Calculated properties

Task: estimate the r2SCAN meta-GGA result for ScHf2Sn [Cmcm].
Answer: volumetric mass density 9.28 g/cm^3, decomposition energy ΔE_d (compound minus competing phases) -23 meV per atom, cohesive energy (E_coh) 5.46 eV/atom and total density of states (TDOS) at E_F 0.53 per eV per atom

Q: What does r2SCAN meta-GGA give for orthorhombic Mg2Pt5Ge [Pbam, #55]?
A: The volumetric mass density is 15.15 g/cm^3, the decomposition energy ΔE_d (compound minus competing phases) is -77 meV per atom, the cohesive energy (E_coh) is 5.20 eV/atom and the total density of states (TDOS) at E_F is 0.12 per eV per atom.

Q: What does r2SCAN+rVV10 give for trigonal ordered HgSe0.75S0.25 [P3221, #154]?
A: The volumetric mass density is 8.68 g/cm^3, the decomposition energy ΔE_d (compound minus competing phases) is 6 meV per atom and the cohesive energy (E_coh) is 2.01 eV/atom.

Task: estimate the r2SCAN meta-GGA result for PdPt8Sn7S8 [P1].
Answer: volumetric mass density 9.88 g/cm^3, decomposition energy ΔE_d (compound minus competing phases) 95 meV per atom and cohesive energy (E_coh) 4.54 eV/atom

Q: What does r2SCAN meta-GGA give for rhombohedral MnPd4Al3 [R-3m, #166]?
A: The volumetric mass density is 8.10 g/cm^3, the decomposition energy ΔE_d (compound minus competing phases) is 19 meV per atom, the cohesive energy (E_coh) is 4.61 eV/atom and the total density of states (TDOS) at E_F is 0.32 per eV per atom.

Task: estimate the r2SCAN meta-GGA result for rhombohedral Sr4ZrO6 [R-3c, #167].
Answer: volumetric mass density 5.15 g/cm^3, decomposition energy ΔE_d (compound minus competing phases) 66 meV per atom and cohesive energy (E_coh) 5.91 eV/atom

Q: What does r2SCAN meta-GGA give for hexagonal Rh7B3 [P63mc, #186]?
A: The volumetric mass density is 10.78 g/cm^3, the decomposition energy ΔE_d (compound minus competing phases) is 19 meV per atom, the cohesive energy (E_coh) is 5.93 eV/atom and the total density of states (TDOS) at E_F is 0.96 per eV per atom.
As measured, it has a density of 10.823 g/cm³ (X-ray).

Q: What does r2SCAN+rVV10 give for TaNi2Se2S [P21/m]?
A: The volumetric mass density is 7.28 g/cm^3, the decomposition energy ΔE_d (compound minus competing phases) is 44 meV per atom, the cohesive energy (E_coh) is 5.06 eV/atom and the total density of states (TDOS) at E_F is 0.61 per eV per atom.

Task: estimate the DFT (PBEsol) result for cubic Tm3Pd8Sb4 [Fm-3m, #225].
Answer: volumetric mass density 11.18 g/cm^3, decomposition energy ΔE_d (compound minus competing phases) 16 meV per atom and total density of states (TDOS) at E_F 0.58 per eV per atom

Q: What does r2SCAN meta-GGA give for YCoNi4 [P-6m2]?
A: The volumetric mass density is 7.93 g/cm^3, the decomposition energy ΔE_d (compound minus competing phases) is 63 meV per atom, the cohesive energy (E_coh) is 4.78 eV/atom and the total density of states (TDOS) at E_F is 1.01 per eV per atom.

Q: What does r2SCAN meta-GGA give for monoclinic YNb15C8 [Cm, #8] (spin-paired calculation)?
A: The volumetric mass density is 7.56 g/cm^3, the cohesive energy (E_coh) is 7.24 eV/atom and the total density of states (TDOS) at E_F is 0.473 per eV per atom.

Q: What does r2SCAN meta-GGA give for monoclinic USbSe4 [C2/m, #12]?
A: The volumetric mass density is 6.03 g/cm^3, the decomposition energy ΔE_d (compound minus competing phases) is 36 meV per atom and the cohesive energy (E_coh) is 3.91 eV/atom.

Task: estimate the r2SCAN meta-GGA result for tetragonal MgPt5Si [P4/mmm, #123].
Answer: volumetric mass density 15.86 g/cm^3, decomposition energy ΔE_d (compound minus competing phases) 11 meV per atom, cohesive energy (E_coh) 5.66 eV/atom and total density of states (TDOS) at E_F 0.60 per eV per atom

Q: What does r2SCAN+rVV10 give for triclinic Ca4TiN4 [P-1, #2]?
A: The volumetric mass density is 3.14 g/cm^3, the decomposition energy ΔE_d (compound minus competing phases) is -51 meV per atom and the cohesive energy (E_coh) is 5.07 eV/atom.

Q: What does r2SCAN meta-GGA give for TcIr [P-6m2]?
A: The volumetric mass density is 17.09 g/cm^3, the decomposition energy ΔE_d (compound minus competing phases) is 92 meV per atom, the cohesive energy (E_coh) is 6.92 eV/atom and the total density of states (TDOS) at E_F is 0.71 per eV per atom.

Q: What does r2SCAN meta-GGA give for chalcopyrite ZnSiAs2 [I-42d]?
A: The volumetric mass density is 4.71 g/cm^3 and the decomposition energy ΔE_d (compound minus competing phases) is -111 meV per atom.
As measured, ZnSiAs2 (I-42d) has a density of 4.7 g/cm³ (chalcopyrite).

Q: What does r2SCAN meta-GGA give for orthorhombic Er4AlS2 [Cmcm, #63]?
A: The volumetric mass density is 7.71 g/cm^3, the decomposition energy ΔE_d (compound minus competing phases) is 11 meV per atom and the total density of states (TDOS) at E_F is 0.57 per eV per atom.

Q: What does r2SCAN meta-GGA give for tetragonal Sc4TiN4 [I4/m, #87]?
A: The volumetric mass density is 4.26 g/cm^3, the decomposition energy ΔE_d (compound minus competing phases) is 69 meV per atom, the cohesive energy (E_coh) is 6.32 eV/atom and the total density of states (TDOS) at E_F is 0.34 per eV per atom.

Q: What does r2SCAN+rVV10 give for monoclinic Ga3BN4 [Cm, #8]?
A: The volumetric mass density is 5.80 g/cm^3, the decomposition energy ΔE_d (compound minus competing phases) is 259 meV per atom and the cohesive energy (E_coh) is 4.95 eV/atom.

Task: estimate the r2SCAN meta-GGA result for Li2CdTiO4 [I-42m].
Answer: volumetric mass density 4.17 g/cm^3, decomposition energy ΔE_d (compound minus competing phases) 58 meV per atom and cohesive energy (E_coh) 4.94 eV/atom

Q: What does r2SCAN meta-GGA give for Tm5In3 [P63/mcm]?
A: The volumetric mass density is 8.95 g/cm^3, the decomposition energy ΔE_d (compound minus competing phases) is 15 meV per atom and the total density of states (TDOS) at E_F is 1.09 per eV per atom.

Task: estimate the r2SCAN meta-GGA result for monoclinic Sc8ZrN6 [C2/m, #12].
Answer: volumetric mass density 4.19 g/cm^3, decomposition energy ΔE_d (compound minus competing phases) 39 meV per atom, cohesive energy (E_coh) 6.17 eV/atom and total density of states (TDOS) at E_F 0.37 per eV per atom

Task: estimate the r2SCAN+rVV10 result for Ga2BiP [I-42d].
Answer: volumetric mass density 6.30 g/cm^3, decomposition energy ΔE_d (compound minus competing phases) 57 meV per atom and cohesive energy (E_coh) 3.24 eV/atom

Task: estimate the r2SCAN+rVV10 result for trigonal Mg4O3(OH)2 [P-3m1, #164].
Answer: volumetric mass density 3.18 g/cm^3, decomposition energy ΔE_d (compound minus competing phases) 13 meV per atom and cohesive energy (E_coh) 4.88 eV/atom

Task: estimate the r2SCAN+U result for Ca24Co5TiO36 [P-3].
Answer: volumetric mass density 3.89 g/cm^3 and decomposition energy ΔE_d (compound minus competing phases) 29 meV per atom

Task: estimate the r2SCAN+rVV10 result for CuIn2PS2 [I-4m2].
Answer: volumetric mass density 4.79 g/cm^3, decomposition energy ΔE_d (compound minus competing phases) 16 meV per atom and cohesive energy (E_coh) 3.71 eV/atom

Task: estimate the r2SCAN+rVV10 result for orthorhombic TlCaBr3 [Cmcm, #63].
Answer: volumetric mass density 5.07 g/cm^3, decomposition energy ΔE_d (compound minus competing phases) -22 meV per atom and cohesive energy (E_coh) 3.59 eV/atom

Task: estimate the r2SCAN meta-GGA result for tetragonal V5Mn4Os [P4/mmm, #123].
Answer: volumetric mass density 8.29 g/cm^3, decomposition energy ΔE_d (compound minus competing phases) 15 meV per atom, cohesive energy (E_coh) 4.69 eV/atom and total density of states (TDOS) at E_F 0.63 per eV per atom

Q: What does r2SCAN meta-GGA give for W2Co21B6 [Fm-3m]?
A: The volumetric mass density is 9.85 g/cm^3, the decomposition energy ΔE_d (compound minus competing phases) is 23 meV per atom, the cohesive energy (E_coh) is 5.39 eV/atom and the total density of states (TDOS) at E_F is 0.76 per eV per atom.

Task: estimate the r2SCAN meta-GGA result for cubic Ba2HoNbO6 [Fm-3m, #225].
Answer: volumetric mass density 6.95 g/cm^3 and decomposition energy ΔE_d (compound minus competing phases) -72 meV per atom

Task: estimate the r2SCAN+rVV10 result for CaSnO3 [R-3].
Answer: volumetric mass density 5.18 g/cm^3, decomposition energy ΔE_d (compound minus competing phases) 24 meV per atom and cohesive energy (E_coh) 5.40 eV/atom
In the lab, CaSnO3 (perovskite type, Pnma) shows a density of 5.572 g/cm³ (X-ray cell volume).

Task: estimate the r2SCAN meta-GGA result for L21 Ni2TiGa.
Answer: volumetric mass density 7.87 g/cm^3, cohesive energy (E_coh) 4.76 eV/atom and total density of states (TDOS) at E_F 0.836 per eV per atom